Calculations on the CaTc3Co3P4 (20-21) surface in P-6m2 with PET-MAD yield a transition-state energy for N2 dissociation (MLIP energies and geometries) of 0.08 eV, a ΔE_ads of undissociated N2 (relaxed and computed with an ML potential) of -1.28 eV and a dissociative adsorption energy of N2 with fragments on neighboring sites, relaxed and evaluated with a machine-learned potential of -0.73 eV.
With PET-MAD, we obtain for the (001) surface of LaScGe in I4/mmm a transition-state energy for N2 dissociation (MLIP energies and geometries) of 1.08 eV, a ΔE_ads of undissociated N2 (relaxed and computed with an ML potential) of -0.74 eV and a dissociative adsorption energy of N2 with fragments on neighboring sites, relaxed and evaluated with a machine-learned potential of -0.76 eV.
With PET-MAD, we obtain for the (10-10) surface of ThNi5 in P6/mmm a transition-state energy for N2 dissociation (MLIP energies and geometries) of 0.32 eV, a ΔE_ads of undissociated N2 (relaxed and computed with an ML potential) of -1.26 eV and a dissociative adsorption energy of N2 with fragments on neighboring sites, relaxed and evaluated with a machine-learned potential of -1.83 eV.
Calculations on the (001) surface of DyNi2Ge2 in I4/mmm with PET-MAD yield a transition-state energy for N2 dissociation (MLIP energies and geometries) of 0.69 eV, a ΔE_ads of undissociated N2 (relaxed and computed with an ML potential) of -0.61 eV and a dissociative adsorption energy of N2 with fragments on neighboring sites, relaxed and evaluated with a machine-learned potential of -0.66 eV.
Calculations on the Ca3Ni7B2 (0001) surface in R-3m with PET-MAD yield a transition-state energy for N2 dissociation (MLIP energies and geometries) of -0.32 eV, a ΔE_ads of undissociated N2 (relaxed and computed with an ML potential) of -1.64 eV and a dissociative adsorption energy of N2 with fragments on neighboring sites, relaxed and evaluated with a machine-learned potential of -0.52 eV.